DFT results

Formula  Case  Method  Remark  N_contacts/A for Ti(film)–Pt(electrode) [per nm²]  min. contact length (film Ti to electrode Pt) [Å]  Mean interfacial bond length between film Ti and electrode Pt [Å]
polar tetragonal (P4mm) PbTiO3(001) slab between the (001) faces of two short-circuited platinum electrodes  21 cation planes thick, ending in TiO2, fcc Pt strained to fit the film, abrupt single-domain model, at the interface that the polarization points toward  r2SCAN+rVV10  not checked against measurements  26.6  2.82  2.82